The reaction HfCp(NMe2)3 → C11H22HfN3* + H* (by C-H scission; HfCp(NMe2)3 = (cyclopentadienyl)tris(dimethylamido)hafnium) at a full inhibitor layer of trichloro(propyl)silane (bound by Si(nPr)Cl3 → SiC3H7Cl* + 2 Cl*; 1.3 per nm²) on clean (0001) facet of Ru (1.57 nm² cell, gas at 10 Pa) was studied in transition-state theory on r2SCAN+rVV10 (remark: not checked against measurements; assumes that the H is carried off; the inhibitors move aside, over an unknown barrier; with estimated vibrations), where its log10 of the net turnover frequency in s⁻¹ at 150 °C, neglecting competing reactions equals -1.0, its log10 of the net turnover frequency in s⁻¹ at 250 °C, neglecting competing reactions equals 1.7 and its log10 of the net turnover frequency in s⁻¹ at 350 °C, neglecting competing reactions equals 3.4. Within transition-state theory on optB88-vdW//r2SCAN+rVV10, the reaction O-H* + Hf(NMe2)4 → O-Hf(NMe2)3* + HNMe2 (Hf(NMe2)4 = tetrakis(dimethylamido)hafnium) at a full inhibitor layer of butylphosphonic acid (bound by BuPO3H2 + OH* → PC4H10O3* + H2O; 4.5 per nm²) on monoclinic ZrO₂(-111), hydroxylated (4.5 bridging OH per nm²) (1.33 nm² cell, gas at 10 Pa) (remark: not checked against measurements; from a constrained structure, not a true saddle; the final products' energy is unknown; the reference layer relaxed to a lower form; with estimated vibrations) is found to have a log10 of the net turnover frequency in s⁻¹ at 150 °C, neglecting competing reactions of -132.7, a log10 of the net turnover frequency in s⁻¹ at 250 °C, neglecting competing reactions of -108.9 and a log10 of the net turnover frequency in s⁻¹ at 350 °C, neglecting competing reactions of -92.8. Within transition-state theory on optB88-vdW//r2SCAN+rVV10, the reaction O-[C6H15Si]* + HfCp(NMe2)3 → O-Hf(C5H5)(NMe2)2* + [C6H15Si]NMe2 (HfCp(NMe2)3 = (cyclopentadienyl)tris(dimethylamido)hafnium) at a full inhibitor layer of butyl(dimethylamino)dimethylsilane (bound by SiMe2(nBu)(NMe2) + H* → SiC6H15* + C2H7N; 2.1 per nm²), less one molecule per cell, on amorphous SiO₂ with 4.1 OH/nm² (1.45 nm² cell, gas at 10 Pa) (remark: not checked against measurements; from a constrained structure, not a true saddle; one patch of a glass that a learned potential made; the separated products may be too high; the slab has a lower form; with estimated vibrations) is found to have a log10 of the net turnover frequency in s⁻¹ at 150 °C, neglecting competing reactions of -11.5, a log10 of the net turnover frequency in s⁻¹ at 250 °C, neglecting competing reactions of -9.8 and a log10 of the net turnover frequency in s⁻¹ at 350 °C, neglecting competing reactions of -8.8. The reaction O-H* + SiMe2(C2H4CF3)(NMe2) → O-SiMe2(C2H4CF3)* + HNMe2 (SiMe2(C2H4CF3)(NMe2) = (dimethylamino)dimethyl(3,3,3-trifluoropropyl)silane) on amorphous Al₂O₃ with 7.2 OH/nm² (1.11 nm² cell, gas at 10 Pa) was studied in transition-state theory on rev-vdW-DF2//r2SCAN+rVV10 (remark: this method missed its lab check on sticking probabilities; a higher saddle may lie on the way; one patch of a glass that a learned potential made; the saddle covers only part of the step; the slab has a lower form), where its log10 of the net turnover frequency in s⁻¹ at 150 °C, neglecting competing reactions equals -1.7, its log10 of the net turnover frequency in s⁻¹ at 250 °C, neglecting competing reactions equals -2.5, its log10 of the net turnover frequency in s⁻¹ at 350 °C, neglecting competing reactions equals -3.0 and its log10 of the net turnover frequency in s⁻¹ at 450 °C, neglecting competing reactions equals -3.3. Within transition-state theory on rev-vdW-DF2//r2SCAN+rVV10, the reaction Ru(tmm)(CO)3 → Ru(tmm)(CO)2* + CO (Ru(tmm)(CO)3 = tricarbonyl(trimethylenemethane)ruthenium) at a full inhibitor layer of bis(dimethylamino)dimethylsilane (bound by SiMe2(NMe2)2 + H* → SiC4H12N* + C2H7N; 1.4 per nm²) on Cu₂O(100) with 5.6 bridging OH/nm² (model of native copper oxide) (1.43 nm² cell, gas at 10 Pa) (remark: not checked against measurements; with estimated vibrations) is found to have a log10 of the net turnover frequency in s⁻¹ at 150 °C, neglecting competing reactions of -18.4, a log10 of the net turnover frequency in s⁻¹ at 250 °C, neglecting competing reactions of -15.2 and a log10 of the net turnover frequency in s⁻¹ at 350 °C, neglecting competing reactions of -12.9. The reaction MoOCl4 → MoOCl3* + Cl* at a full inhibitor layer of (dimethylamino)trimethylsilane (bound by SiMe3(NMe2) → SiC5H14N* + ½ H2; 2.0 per nm²) on clean (110) facet of W (1.48 nm² cell, gas at 10 Pa) was studied in transition-state theory on rev-vdW-DF2//r2SCAN+rVV10 (remark: not checked against measurements; other bonds change too; the inhibitors move aside, over an unknown barrier; the product can fall back, so it assumes a further step that takes 1 s; with estimated vibrations), where its log10 of the net turnover frequency in s⁻¹ at 250 °C, neglecting competing reactions equals 1.2, its log10 of the net turnover frequency in s⁻¹ at 400 °C, neglecting competing reactions equals 0.9 and its log10 of the net turnover frequency in s⁻¹ at 550 °C, neglecting competing reactions equals 0.8. The reaction [C6H5S]* + Hf(NMe2)4 → NMe2* + [C6H5S]Hf(NMe2)3 (Hf(NMe2)4 = tetrakis(dimethylamido)hafnium) at a full inhibitor layer of benzenethiol (bound by PhSH → C6H5S* + ½ H2; 5.4 per nm²), less one molecule per cell, on bare Cu(111) (1.48 nm² cell, gas at 10 Pa) was studied in transition-state theory on optB88-vdW//r2SCAN+rVV10 (remark: not checked against measurements; a higher saddle may lie on the way; an inhibitor lifts off the surface, over an unknown barrier; from a constrained structure, not a true saddle; with estimated vibrations), where its log10 of the net turnover frequency in s⁻¹ at 150 °C, neglecting competing reactions equals -20.3, its log10 of the net turnover frequency in s⁻¹ at 250 °C, neglecting competing reactions equals -17.5 and its log10 of the net turnover frequency in s⁻¹ at 350 °C, neglecting competing reactions equals -15.5. The reaction [C4H7O]* + MoCl5 → Cl* + [C4H7O]MoCl4* at a full inhibitor layer of butanal (bound by butanal → C4H7O* + ½ H2; 5.9 per nm²) on clean (110) facet of Mo (1.54 nm² cell, gas at 10 Pa) was studied in transition-state theory on optB88-vdW//r2SCAN+rVV10 (remark: not checked against measurements; each molecule is taken to wait as the bound ion; no saddle was found; the adsorbed precursor is ionized, so this holds only at about one per cell; the product can fall back, so it assumes a further step that takes 1 s; the products lie above the transition state; with estimated vibrations), where its log10 of the net turnover frequency in s⁻¹ at 250 °C, neglecting competing reactions equals -16.8, its log10 of the net turnover frequency in s⁻¹ at 400 °C, neglecting competing reactions equals -15.4 and its log10 of the net turnover frequency in s⁻¹ at 550 °C, neglecting competing reactions equals -15.2. The reaction [C5H7O2]* + Ru(chd)(CO)3 → [C5H7O2]Ru(chd)(CO)2* + CO (Ru(chd)(CO)3 = tricarbonyl(1,3-cyclohexadiene)ruthenium) at a full inhibitor layer of acetylacetone (enol) (bound by Hacac + NH2* → C5H7O2* + NH3; 3.4 per nm²) on amorphous Si3N4 with 4.3 NH2 and 4.3 NH per nm² (1.16 nm² cell, gas at 10 Pa) was studied in transition-state theory on r2SCAN+rVV10 (remark: not checked against measurements; its edge-sharing tetrahedra may be unusually reactive; no saddle was found; one patch of a glass that a learned potential made; the products lie above the transition state; the slab has a lower form; with estimated vibrations), where its log10 of the net turnover frequency in s⁻¹ at 150 °C, neglecting competing reactions equals -9.1, its log10 of the net turnover frequency in s⁻¹ at 250 °C, neglecting competing reactions equals -7.4 and its log10 of the net turnover frequency in s⁻¹ at 350 °C, neglecting competing reactions equals -6.2. Within transition-state theory on rev-vdW-DF2//r2SCAN+rVV10, the reaction [C4H9S]* + HfCp2Me2 → Me* + [C4H9S]Hf(C5H5)2Me (HfCp2Me2 = bis(cyclopentadienyl)dimethylhafnium) at a full inhibitor layer of butanethiol (bound by BuSH + OH* → C4H9S* + H2O; 3.3 per nm²) on amorphous HfO2 with 6.7 OH per nm² (1.19 nm² cell, gas at 10 Pa) (remark: not checked against measurements; an unconfirmed saddle; one patch of a glass that a learned potential made; the separated products may be too high; with estimated vibrations) is found to have a log10 of the net turnover frequency in s⁻¹ at 150 °C, neglecting competing reactions of -11.7, a log10 of the net turnover frequency in s⁻¹ at 250 °C, neglecting competing reactions of -10.0 and a log10 of the net turnover frequency in s⁻¹ at 350 °C, neglecting competing reactions of -8.9. Within transition-state theory on HSE06-D3(BJ)//r2SCAN+rVV10, the reaction C6H6N* + H2O → aniline + OH* at a full inhibitor layer of aniline (bound by aniline + OH* → C6H6N* + H2O; 3.6 per nm²) on native oxide of Co metal (wurtzite CoO(0001) model, 5.7 bridging OH groups per nm²) (1.40 nm² cell, gas at 10 Pa) (remark: r2SCAN+rVV10 missed its lab check on layers' densities and losses; includes a rearrangement of the surface) is found to have a log10 of the net turnover frequency in s⁻¹ at 150 °C, neglecting competing reactions of 1.5, a log10 of the net turnover frequency in s⁻¹ at 250 °C, neglecting competing reactions of 2.4, a log10 of the net turnover frequency in s⁻¹ at 350 °C, neglecting competing reactions of 3.0 and a log10 of the net turnover frequency in s⁻¹ at 450 °C, neglecting competing reactions of 3.3. The reaction C3H9OSi* + H* → C3H10OSi at a full inhibitor layer of (dimethylamino)trimethylsilane (bound by SiMe3(NMe2) + H* → SiC3H9* + C2H7N; 3.9 per nm²) on amorphous Ta2O5 with 4.7 OH per nm² (1.27 nm² cell) was studied in transition-state theory on optB88-vdW//r2SCAN+rVV10 (remark: r2SCAN+rVV10 missed its lab check on layers' densities and losses; one patch of a glass that a learned potential made; the loss may only thin the layer; the slab has a lower form), where its log10 of the net turnover frequency in s⁻¹ at 150 °C, neglecting competing reactions equals 0.5, its log10 of the net turnover frequency in s⁻¹ at 250 °C, neglecting competing reactions equals 2.8, its log10 of the net turnover frequency in s⁻¹ at 350 °C, neglecting competing reactions equals 4.4 and its log10 of the net turnover frequency in s⁻¹ at 450 °C, neglecting competing reactions equals 5.6. Within transition-state theory on rev-vdW-DF2//r2SCAN+rVV10, the reaction [C4H12NSi]* + Ru(tmm)(CO)3 → [C4H12NSi]Ru(tmm)(CO)2* + CO (Ru(tmm)(CO)3 = tricarbonyl(trimethylenemethane)ruthenium) at a full inhibitor layer of bis(dimethylamino)dimethylsilane (bound by SiMe2(NMe2)2 + H* → SiC4H12N* + C2H7N; 1.9 per nm²), less one molecule per cell, on model Ru native oxide: disordered RuO₂ overlayer on Ru(0001), 3.8 OH per nm² (1.57 nm² cell, gas at 10 Pa) (remark: not checked against measurements; an unconfirmed saddle; its electronic state is in doubt; one patch of a glass that a learned potential made; the separated products may be too high; with estimated vibrations) is found to have a log10 of the net turnover frequency in s⁻¹ at 150 °C, neglecting competing reactions of -17.5, a log10 of the net turnover frequency in s⁻¹ at 250 °C, neglecting competing reactions of -14.4 and a log10 of the net turnover frequency in s⁻¹ at 350 °C, neglecting competing reactions of -12.3. The reaction MoO2(acac)2 → MoO2(acac)* + acac* (MoO2(acac)2 = bis(acetylacetonato)dioxomolybdenum) on amorphous WO3 with 4.1 OH per nm² (a model of tungsten's native oxide) (1.46 nm² cell, gas at 10 Pa) was studied in transition-state theory on r2SCAN+rVV10 (remark: this method missed its lab check on sticking probabilities; from a constrained structure, not a true saddle; one patch of a glass that a learned potential made; with estimated vibrations), where its log10 of the net turnover frequency in s⁻¹ at 150 °C, neglecting competing reactions equals -9.3, its log10 of the net turnover frequency in s⁻¹ at 250 °C, neglecting competing reactions equals -7.2, its log10 of the net turnover frequency in s⁻¹ at 350 °C, neglecting competing reactions equals -6.8 and its log10 of the net turnover frequency in s⁻¹ at 450 °C, neglecting competing reactions equals -6.5. Within transition-state theory on r2SCAN+rVV10, the reaction [CHO2]* + MoO2Cl2 → Cl* + [CHO2]MoO2Cl* at a full inhibitor layer of HCOOH (bound by HCOOH → CHO2* + ½ H2; 5.6 per nm²) on bare TiN(100) (1.78 nm² cell, gas at 10 Pa) (remark: not checked against measurements; from a constrained structure, not a true saddle; in the adsorbed product the ligand only bridges to the surface; the constraint may raise the top; the product can fall back, so it assumes a further step that takes 1 s; with estimated vibrations) is found to have a log10 of the net turnover frequency in s⁻¹ at 250 °C, neglecting competing reactions of -12.4, a log10 of the net turnover frequency in s⁻¹ at 400 °C, neglecting competing reactions of -12.8 and a log10 of the net turnover frequency in s⁻¹ at 550 °C, neglecting competing reactions of -13.0. Within transition-state theory on optB88-vdW//r2SCAN+rVV10, the reaction B2H6 → B2H5* + H* (opening one of the surface's Si-Si bonds) on Si(110) at 1 ML H coverage (one H on every top-layer Si) (1.25 nm² cell, gas at 10 Pa) (remark: r2SCAN+rVV10 missed its lab check on sticking probabilities; with estimated vibrations) is found to have a log10 of the net turnover frequency in s⁻¹ at 150 °C, neglecting competing reactions of -27.2, a log10 of the net turnover frequency in s⁻¹ at 250 °C, neglecting competing reactions of -21.7, a log10 of the net turnover frequency in s⁻¹ at 350 °C, neglecting competing reactions of -17.9 and a log10 of the net turnover frequency in s⁻¹ at 450 °C, neglecting competing reactions of -15.2.